Ta2NbW5 (space group P2/m), Hf_Ta center (next to 2 Nb, 2 Ta and 4 W), 12.5% Hf
functional: DFT (PBEsol)
density of electronic states g(E) within roughly 0.4 eV on either side of the Fermi level: 0.586 states/eV per atom

Ta2WTeS5 (space group Cm)
functional: rev-vdW-DF2
density of electronic states g(E) within roughly 0.4 eV on either side of the Fermi level: 0.282 states/eV per atom

Ti6SnPb (space group Amm2)
functional: vdW-DF-C09
density of electronic states g(E) within roughly 0.4 eV on either side of the Fermi level: 1.198 states/eV per atom

BiInSb2Te6 (space group P1), neutral Te vacancy (site 6 of 6), 30-atom cell
functional: rVV10
density of electronic states g(E) within roughly 0.4 eV on either side of the Fermi level: 0.312 states/eV per atom

Ti5Si3 (space group P63/mcm), Sb substituting for Si, 1 in 18
functional: rVV10
density of electronic states g(E) within roughly 0.4 eV on either side of the Fermi level: 0.752 states/eV per atom

Ta2WV3C6 (space group C2/m), neutral Ta_V center (site 2 of 2), 24-atom cell
functional: r²SCAN+SOC
density of electronic states g(E) within roughly 0.4 eV on either side of the Fermi level: 0.396 states/eV per atom

Zr8In2C3N3 (space group P-3m1), neutral V_C center (site 1 of 2), 48-atom cell
functional: r²SCAN+SOC
density of electronic states g(E) within roughly 0.4 eV on either side of the Fermi level: 0.314 states/eV per atom

La6Bi2AsTe3 (space group P-1), neutral V_La center (next to 1 As, 2 Bi and 3 Te), 36-atom cell
functional: SG4
density of electronic states g(E) within roughly 0.4 eV on either side of the Fermi level: 0.408 states/eV per atom

RhCoZnGa (space group F-43m), neutral Ga_Rh center, 32-atom cell
functional: DFT (r2SCAN)
density of electronic states g(E) within roughly 0.4 eV on either side of the Fermi level: 0.382 states/eV per atom

Co3AgCu (space group Pm)
functional: DFT (PBEsol)
density of electronic states g(E) within roughly 0.4 eV on either side of the Fermi level: 1.061 states/eV per atom
spin polarisation near the Fermi level: -69.76 %
maximum local spin moment: 1.739 Bohr magnetons

Hf2Ti3Ge4 (space group P2_1/c)
functional: r²SCAN+SOC
density of electronic states g(E) within roughly 0.4 eV on either side of the Fermi level: 0.574 states/eV per atom

ScNi4Ga (space group F-43m), neutral V_Ni center, 24-atom cell
functional: hybrid DFT (HSE06)
density of electronic states g(E) within roughly 0.4 eV on either side of the Fermi level: 0.476 states/eV per atom

Ag9In2Ga (space group P4/mmm)
functional: MS0
density of electronic states g(E) within roughly 0.4 eV on either side of the Fermi level: 0.311 states/eV per atom

Ca2Cu4ZnGe3 (space group P-4m2), neutral V_Ge center (5-fold site), 30-atom cell
functional: r²SCAN+rVV10
density of electronic states g(E) within roughly 0.4 eV on either side of the Fermi level: 0.388 states/eV per atom

MnAuCu6 (space group P-6m2), neutral Mn_Cu center (site 1 of 2), 24-atom cell
functional: DFT (PBEsol)
remark: not the ground state
density of electronic states g(E) within roughly 0.4 eV on either side of the Fermi level: 0.475 states/eV per atom
spin polarisation near the Fermi level: -32.21 %
M_tot per cell: 14.93 Bohr magnetons
maximum local spin moment: 3.632 Bohr magnetons

Cu3AsS4 (space group P-43m)
functional: MN12-L
density of electronic states g(E) within roughly 0.4 eV on either side of the Fermi level: 0.292 states/eV per atom

Ag3Pt4 (space group I4/mmm)
functional: DFT (PBEsol)
density of electronic states g(E) within roughly 0.4 eV on either side of the Fermi level: 0.890 states/eV per atom

ZrCd3 (space group Pm-3m), neutral Cd-on-Zr antisite, 32-atom cell
functional: hybrid DFT (HSE06)
density of electronic states g(E) within roughly 0.4 eV on either side of the Fermi level: 0.572 states/eV per atom

Zr5Ru (space group P4/mmm)
functional: r²SCAN+SOC
density of electronic states g(E) within roughly 0.4 eV on either side of the Fermi level: 1.062 states/eV per atom

LaRh6In5 (space group Cmmm), neutral V_In center (site 3 of 3), 36-atom cell
functional: DFT (r2SCAN)
density of electronic states g(E) within roughly 0.4 eV on either side of the Fermi level: 0.356 states/eV per atom

TaCo6Ge6 (space group P6/mmm)
functional: DFT (r2SCAN)
density of electronic states g(E) within roughly 0.4 eV on either side of the Fermi level: 0.586 states/eV per atom

V2NbTa2C5 (space group R-3m), neutral Nb_V center, 40-atom cell
functional: HISS
remark: doubtful: the cells may differ in a second way, such as a distortion that only some of them made, so their differences needn't come from the stated change
density of electronic states g(E) within roughly 0.4 eV on either side of the Fermi level: 0.284 states/eV per atom

Yb4As3 (space group I-43d), neutral Yb vacancy, 28-atom cell
functional: SCAN
density of electronic states g(E) within roughly 0.4 eV on either side of the Fermi level: 0.652 states/eV per atom

YCu2Ga2 (space group I4/mmm), Sc_Y center, 1 in 5
functional: hybrid DFT (HSE06)
density of electronic states g(E) within roughly 0.4 eV on either side of the Fermi level: 0.390 states/eV per atom

PuAl3 (space group Pm-3m), neutral V_Al center, 32-atom cell
functional: DFT (r2SCAN)
density of electronic states g(E) within roughly 0.4 eV on either side of the Fermi level: 0.840 states/eV per atom
M_tot per cell: 0.000 Bohr magnetons
maximum local spin moment: 5.277 Bohr magnetons

CaYAgAl (space group F-43m), neutral Al_Ag center, 32-atom cell
functional: r²SCAN+SOC
density of electronic states g(E) within roughly 0.4 eV on either side of the Fermi level: 0.485 states/eV per atom

SrPd3Si (space group P4/nmm), neutral V_Pd center (9-fold site), 40-atom cell
functional: HISS
density of electronic states g(E) within roughly 0.4 eV on either side of the Fermi level: 0.297 states/eV per atom

Sc8ZrN6 (space group R-3), O_N center, 5.56% O
functional: HSEsol
remark: doubtful: the average over energy may be far from the value at the Fermi level itself, and can even change the other way
density of electronic states g(E) within roughly 0.4 eV on either side of the Fermi level: 0.297 states/eV per atom

La6PtSe5 (space group C2/m), Zr_La center (site 1 of 2), 1 in 18
functional: r²SCAN+SOC
density of electronic states g(E) within roughly 0.4 eV on either side of the Fermi level: 0.574 states/eV per atom

Zr2Ag2InSn3 (space group Fmmm)
functional: MS-PBEl
density of electronic states g(E) within roughly 0.4 eV on either side of the Fermi level: 0.442 states/eV per atom

ordered SnS1.5Te0.5 (space group P3m1), neutral V_S center (site 4 of 6), 48-atom cell
functional: vdW-DF2
density of electronic states g(E) within roughly 0.4 eV on either side of the Fermi level: 0.257 states/eV per atom

CrPd6In (space group Pmmm)
functional: hybrid DFT (HSE06)
density of electronic states g(E) within roughly 0.4 eV on either side of the Fermi level: 0.530 states/eV per atom
maximum local spin moment: 3.531 Bohr magnetons